According to PBEsol on r²SCAN+rVV10 geometries, an unsupported 6-cation-layer ZrO2 (001) slab cleaved from the monoclinic P21/c phase ((2×1) supercell, clean surfaces, 2 N_O + 1 V_O per 54 Å², dopants in the outermost cation layer) (remark: the same calculation in r2SCAN+rVV10 missed its lab check; the doped film is only metastable with the dopants in the middle) has a segregation energy relative to the middle of the film (negative if favorable) of -0.534 eV per N.